Simulation summary

Task: estimate the r2SCAN meta-GGA result for rhombohedral Na₃Ag₃HgCl₈ [R3̄m].
Answer: electron effective mass m* 0.60 m0